Formula, Space group, Case, Theory, Result
Ga4Sc2O9, "P-3c1, no. 165", -, r2SCAN, crystal density 5.51 g/cc; formation energy ΔE_cp relative to the most competing phases 51 meV per atom; cohesion energy 5.63 eV per atom
cubic VSrO3, "Pm-3m, no. 221", neutral v_O, r2SCAN with the RPA's correction, RPA-corrected oxygen vacancy formation energy 4.60 eV
IrSnPdSbS2, "Pca21, no. 29", -, HSE06, calculated VBM–CBM gap 0.87 eV
Al5MnEr6O18, "P21, no. 4", -, r2SCAN0, formation energy from the elements -3.65 eV per atom